TlI (thallium iodide) in Fd-3m
functional: r²SCAN+rVV10
net magnetic moment μ: 0.00 Bohr magnetons per atom

ScCrF6 in R-3
functional: r²SCAN+U
shear modulus μ: 33.1 GPa
E-modulus: 64 GPa

PbNiF8 (lead nickel fluoride) in P-1, spin-paired calculation
functional: GGA-PBE
crystal density: 4.57 g/cm^3
E_coh: 3.28 eV atom⁻¹

B2 Eu1 O6 Zr1 in R-3c
functional: r2SCAN meta-GGA
ΔHf: -3.14 eV atom⁻¹

TaBeB in P63/mmc
functional: GGA-PBE
shear modulus μ: 226.5 GPa
E-modulus: 519 GPa

B2 Li5 N4 Na1 in Cmmm
functional: r2SCAN meta-GGA
ΔHf: -0.89 eV atom⁻¹

MgMn6Ge6 (magnesium manganese germanide) in P6/mmm
functional: r2SCAN meta-GGA
crystal density: 7.06 g/cm^3
E_hull (compound itself excluded from the hull): 57 meV/atom
E_coh: 3.54 eV atom⁻¹
total density of states (TDOS) at EF: 0.37 per eV per atom

TlDyF4 in P4/mmm
functional: HSE06 hybrid DFT
remark: 4f levels left out
calculated band-gap energy: 4.32 eV

As1 Cr1 Ge1 O8 V1 in Imm2
functional: r2SCAN meta-GGA
crystal density: 5.49 g/cm^3
E_coh: 5.14 eV atom⁻¹

Rb4Mn3Br12 (rubidium manganese bromide) in R-3m
functional: r²SCAN+U+rVV10
remark: the magnetic order is undecided
net magnetic moment μ: 0.68 Bohr magnetons per atom

cubic Mg2Si
functional: GGA-PBE
crystal density: 1.98 g/cm^3
E_hull (compound itself excluded from the hull): -49 meV/atom
E_coh: 2.68 eV atom⁻¹
measured: density = 2 g/cm³ (300 K, X-ray)

Cs2NaCoAs2 (cesium sodium cobalt arsenide) in C2/m
functional: r2SCAN meta-GGA
crystal density: 4.53 g/cm^3
E_hull (compound itself excluded from the hull): 88 meV/atom
E_coh: 2.54 eV atom⁻¹

Cl2 O1 Tc1 in Immm
functional: r²SCAN+rVV10
ΔHf: -1.22 eV atom⁻¹

Rb2Mn3Se4 (rubidium manganese selenide) in Cm
functional: r2SCAN meta-GGA
maximum magnetic moment on an individual atom: 4.16 Bohr magnetons
μ0M: 0.00 T
energy change from FM to the most stable non-FM ordering: -231 meV per magnetic atom

Br6 Cs2 In1 Sb1 in Fm-3m
functional: r2SCAN meta-GGA
crystal density: 4.10 g/cm^3
E_hull (compound itself excluded from the hull): 91 meV/atom
E_coh: 2.72 eV atom⁻¹

ScAlSi (scandium aluminum silicide) in Cmcm
functional: GGA-PBE
shear modulus μ: 66 GPa
E-modulus: 161 GPa